Computed values

TM run on (101) Zn2SrP2 surface (space group I4/mmm, tetragonal), 11.2 Å film (remark: doubtful: it includes the strain energy of another functional's geometry) finished: γ_surf = 0.84 J m-2
HSE12s run on SnIr2Ti2 (space group P4/mbm, tetragonal), neutral V_Sn defect, 30-atom cell finished: N(E) within ~0.4 eV of EF = 0.381 states/eV per atom
DFT-PBEsol run on (001) Np2Se5 surface (space group P4_2/nmc, tetragonal), 5.2 Å film (remark: doubtful: the k-mesh, or the interpolation on it, may be too coarse) finished: max. atomic spin moment ms = 3.441 Bohr magnetons
rev-vdW-DF2 run on Be4B (space group P4/nmm), (100) surface, 8.3 Å film finished: work function φ = 5.05 eV
HSE03 run on PuBr3-type NdBr3, freestanding sheet, 1 layer finished: ionization energy = 7.47 eV
DFT-HSE06 run on ordered In0.75Al0.25As (space group Amm2, orthorhombic), neutral In_Al defect, 32-atom cell, from the pure elements (remark: doubtful: it includes the strain energy of another functional's geometry) finished: defect formation enthalpy ΔHf = 0.38 eV
DFT-r2SCAN run on Ti2TaIr (space group P4/mmm) finished: calculated band gap Eg = 0.00 eV
r2SCAN+SOC run on Al9Cu2Ni2Pt2 (space group P-3m1, trigonal), Zn_Al defect (next to 6 Ni), 1 in 27 (remark: doubtful: it includes the strain energy of another functional's geometry) finished: substitution energy = 0.82 eV